{"formula": "product complex of the vapor-phase ligand redistribution AlF3 + AlCl3 → AlClF2 + AlCl2F", "case": "2S+1 = 1", "xc": "PBE0-D3(BJ)//ωB97X-D3(BJ)", "remark": "not checked against measurements", "H − H(separated reactants) at 298 K [kJ/mol]": -189.6}
{"formula": "intermediate complex in the ligand exchange CrO2Cl2 + BH3 → CrH(O)2Cl + BH2Cl in the gas phase", "case": "in the singlet state, with the new bonds and those yet to be cleaved", "xc": "ωB97M-V//ωB97X-D3(BJ)", "remark": "not checked against measurements", "H − H(separated reactants) at 298 K [kJ/mol]": -41.3}
{"formula": "product complex of the gas-phase reaction Hf(CH3)2Cp2 + Si(OH)(OSiH3)3 → Hf(CH3)Cp2(OH) + Si(CH3)(OSiH3)3", "case": "singlet; second reactant: a molecular model of a lone silanol; surface modeled: silica", "xc": "r2SCAN-D4//ωB97X-D3(BJ)", "remark": "not checked against measurements", "H − H(separated reactants) at 298 K [kJ/mol]": -86.1}
{"formula": "gas-phase pre-insertion complex of MoO2I2 and SiF2 leading to MoO2(SiF2I)I", "case": "2S+1 = 1", "xc": "r2SCAN-D4//ωB97X-D3(BJ)", "remark": "not checked against measurements", "H − H(separated reactants) at 298 K [kJ/mol]": -40.8}
{"formula": "initial complex formed between RhCl(CO) and CH3OH in the gas phase before the oxidative-addition step that yields RhH(CH3O)Cl(CO)", "case": "S = 1", "xc": "PBE0-D3(BJ)//ωB97X-D3(BJ)", "remark": "not checked against measurements", "H − H(separated reactants) at 298 K [kJ/mol]": -62.4}
{"formula": "an intermediate of the gas-phase ligand exchange TiCl4 + AlH(CH3)2 → TiHCl3 + Al(CH3)2Cl", "case": "singlet, with both the old and the new bonds", "xc": "ωB97M-V//ωB97X-D3(BJ)", "remark": "not checked against measurements", "H − H(separated reactants) at 298 K [kJ/mol]": -80.0}
{"formula": "product complex for the gas-phase silylation reaction Al(CH3)2Cl + Si2H6 → Al(SiH3)(CH3)2 + SiH3Cl", "case": "2S+1 = 1", "xc": "r2SCAN-D4//ωB97X-D3(BJ)", "remark": "not checked against measurements", "H − H(separated reactants) at 298 K [kJ/mol]": 58.1}
{"formula": "the product complex of the gas-phase ligand exchange ScCp3 + Al(CH3)3 → Sc(CH3)Cp2 + Al(CH3)2Cp", "case": "singlet", "xc": "ωB97M-V//ωB97X-D3(BJ)", "remark": "not checked against measurements", "H − H(separated reactants) at 298 K [kJ/mol]": -65.5}
{"formula": "post-reactive complex in the gas-phase abstraction reaction of TiCl4 with CH3 to give TiCl3 and CH3Cl", "case": "S = 1/2", "xc": "ωB97M-V//ωB97X-D3(BJ)", "remark": "not checked against measurements", "H − H(separated reactants) at 298 K [kJ/mol]": -63.1}
{"formula": "product complex of the vapor-phase ligand redistribution GeCl4 + AlH3 → GeHCl3 + AlH2Cl", "case": "2S+1 = 1", "xc": "r2SCAN-D4//ωB97X-D3(BJ)", "remark": "not checked against measurements", "H − H(separated reactants) at 298 K [kJ/mol]": -140.9}
{"formula": "initial complex formed between RhCl(CO) and H2O in the gas phase before the oxidative-addition step that yields RhH(OH)Cl(CO)", "case": "S = 1", "xc": "ωB97M-V//ωB97X-D3(BJ)", "remark": "not checked against measurements", "H − H(separated reactants) at 298 K [kJ/mol]": -57.4}
{"formula": "TiCl4·HN(CH3)2 adduct preceding gas-phase protolysis to Ti(N(CH3)2)Cl3 and HCl", "case": "2S+1 = 1", "xc": "PBE0-D3(BJ)//ωB97X-D3(BJ)", "remark": "not checked against measurements", "H − H(separated reactants) at 298 K [kJ/mol]": -80.0}
{"formula": "the reactant complex of the gas-phase reaction Si(CH3)3(OCH3) + HOSiH2OSiH2OH → Si(CH3)3(OSiH2OSiH2OH) + CH3OH", "case": "singlet; path: proton relay through the neighboring OH; second reactant: a molecular model of a pair of neighbouring silanols; surface modeled: silica", "xc": "PW6B95-D3(BJ)//ωB97X-D3(BJ)", "remark": "not checked against measurements", "H − H(separated reactants) at 298 K [kJ/mol]": -44.8}
{"formula": "intermediate of the gas-phase reaction HCl + Si(NH2)4 → NH3 + SiCl(NH2)3", "case": "singlet, whose only reacting bonds are the old Si-N and the new H-N; second reactant: a molecular model of an amino group; surface modeled: silicon nitride", "xc": "ωB97M-V//ωB97X-D3(BJ)", "remark": "not checked against measurements", "H − H(separated reactants) at 298 K [kJ/mol]": -34.6}
{"formula": "gas-phase pre-insertion complex of NbCl5 and SiH2 leading to Nb(SiH2Cl)Cl4", "case": "2S+1 = 1", "xc": "r2SCAN-D4//ωB97X-D3(BJ)", "remark": "not checked against measurements", "H − H(separated reactants) at 298 K [kJ/mol]": -123.4}
{"formula": "reactant complex of the gas-phase reaction Si(CH3)3(N(CH3)2) + Si(OOH)(OSiH3)3 → Si(CH3)3(OOSi(OSiH3)3) + HN(CH3)2", "case": "singlet; second reactant: a molecular model of a hydroperoxide; surface modeled: silica", "xc": "PW6B95-D3(BJ)//ωB97X-D3(BJ)", "remark": "not checked against measurements", "H − H(separated reactants) at 298 K [kJ/mol]": -51.3}
{"formula": "product complex of the vapor-phase ligand redistribution GaF3 + SiH2Cl2 → GaClF2 + SiH2ClF", "case": "2S+1 = 1", "xc": "PW6B95-D3(BJ)//ωB97X-D3(BJ)", "remark": "not checked against measurements", "H − H(separated reactants) at 298 K [kJ/mol]": -127.5}
{"formula": "product complex of the gas-phase reaction HfCpCl3 + SiH(OSiH3)3 → HfHCpCl2 + SiCl(OSiH3)3", "case": "singlet; second reactant: a molecular model of a hydride; surface modeled: silica", "xc": "PW6B95-D3(BJ)//ωB97X-D3(BJ)", "remark": "not checked against measurements", "H − H(separated reactants) at 298 K [kJ/mol]": 35.1}
{"formula": "product complex that precedes separation into MoHF5 and SiF(NH2)3 in the vapor-phase MoF6 + SiH(NH2)3 reaction", "case": "singlet; second reactant: a molecular model of a hydride on nitride; surface modeled: silicon nitride", "xc": "ωB97M-V//ωB97X-D3(BJ)", "remark": "not checked against measurements", "H − H(separated reactants) at 298 K [kJ/mol]": -152.6}
{"formula": "reactant complex (RC) of the protolysis RhCl(PF3)2(g) + N2H4(g) → Rh(NH2NH)(PF3)2(g) + HCl(g)", "case": "2S+1 = 1", "xc": "PBE0-D3(BJ)//ωB97X-D3(BJ)", "remark": "not checked against measurements", "H − H(separated reactants) at 298 K [kJ/mol]": -155.4}
{"formula": "post-reactive complex in the gas-phase abstraction reaction of NbI5 with CH3 to give NbI4 and CH3I", "case": "S = 1/2", "xc": "PBE0-D3(BJ)//ωB97X-D3(BJ)", "remark": "not checked against measurements", "H − H(separated reactants) at 298 K [kJ/mol]": -135.6}
{"formula": "product complex for the gas-phase silylation reaction Rh(CH2CHCH2)3 + SiH2Cl2 → Rh(CH2CHCH2)2(SiHCl2) + CH3CHCH2", "case": "2S+1 = 1", "xc": "PW6B95-D3(BJ)//ωB97X-D3(BJ)", "remark": "not checked against measurements", "H − H(separated reactants) at 298 K [kJ/mol]": -107.0}
{"formula": "the reactant complex of the gas-phase reaction Ru(C2H5)Cp(CO)2 + Si(OH)(OSiH3)3 → RuCp(OH)(CO)2 + Si(OSiH3)3(CH2CH3)", "case": "singlet; second reactant: a molecular model of a lone silanol; surface modeled: silica", "xc": "PBE0-D3(BJ)//ωB97X-D3(BJ)", "remark": "not checked against measurements", "H − H(separated reactants) at 298 K [kJ/mol]": -31.1}
{"formula": "product complex of the vapor-phase ligand redistribution NbI5 + AlH3 → NbHI4 + AlH2I", "case": "2S+1 = 1", "xc": "ωB97M-V//ωB97X-D3(BJ)", "remark": "not checked against measurements", "H − H(separated reactants) at 298 K [kJ/mol]": -194.8}
{"formula": "intermediate of the gas-phase ligand exchange Ir(acac)(CO)2 + BCl3 → IrCl(CO)2 + BCl2OC(CH3)(CHC(CH3)(O))", "case": "singlet, with both the old and the new bonds; acac: acetylacetonate", "xc": "PW6B95-D3(BJ)//ωB97X-D3(BJ)", "remark": "not checked against measurements", "H − H(separated reactants) at 298 K [kJ/mol]": -13.7}
{"formula": "post-reactive complex in the gas-phase abstraction reaction of RhCl3 with SiCl3 to give RhCl2 and SiCl4", "case": "S = 1/2", "xc": "ωB97M-V//ωB97X-D3(BJ)", "remark": "not checked against measurements; a ground state's spin is unsure", "H − H(separated reactants) at 298 K [kJ/mol]": -295.0}
{"formula": "intermediate complex in the ligand exchange AlH(CH3)2 + Zn(C2H5)2 → Al(C2H5)(CH3)2 + ZnH(C2H5) in the gas phase", "case": "in the singlet state, with the new bonds and those yet to be cleaved", "xc": "PBE0-D3(BJ)//ωB97X-D3(BJ)", "remark": "not checked against measurements", "H − H(separated reactants) at 298 K [kJ/mol]": -93.4}
{"formula": "pre-addition complex of MoO2I2 with NH3 en route to Mo(NH2O)(OH)I2 in the gas phase", "case": "2S+1 = 1", "xc": "ωB97M-V//ωB97X-D3(BJ)", "remark": "not checked against measurements", "H − H(separated reactants) at 298 K [kJ/mol]": -62.6}
{"formula": "MoCl5···SiF(OSiH3)3 reactant complex on the gas-phase pathway to MoCl4F + SiCl(OSiH3)3", "case": "doublet; second reactant: a molecular model of a fluoride; surface modeled: silica", "xc": "ωB97M-V//ωB97X-D3(BJ)", "remark": "not checked against measurements", "H − H(separated reactants) at 298 K [kJ/mol]": -35.8}
{"formula": "the reactant complex of the gas-phase protolysis Ru(EtCp)2 + HCOOH → Ru(EtCp)(HCOO) + EtCpH", "case": "singlet; EtCpH: 1-ethylcyclopentadiene", "xc": "r2SCAN-D4//ωB97X-D3(BJ)", "remark": "not checked against measurements", "H − H(separated reactants) at 298 K [kJ/mol]": -33.3}
{"formula": "intermediate of the gas-phase ligand exchange AlCl3 + Al(N(CH3)2)3 → Al(N(CH3)2)Cl2 + Al(N(CH3)2)2Cl", "case": "in the singlet state, with the new bonds and those yet to be cleaved", "xc": "PBE0-D3(BJ)//ωB97X-D3(BJ)", "remark": "not checked against measurements", "H − H(separated reactants) at 298 K [kJ/mol]": -211.1}
{"formula": "reactant complex of the gas-phase protolysis Cu(iPr-amd) + HCl → CuCl + HiPr-amd", "case": "singlet; HiPr-amd: N,N'-diisopropylacetamidine, iPr-amd: N,N'-diisopropylacetamidinate", "xc": "ωB97M-V//ωB97X-D3(BJ)", "remark": "not checked against measurements", "H − H(separated reactants) at 298 K [kJ/mol]": -56.2}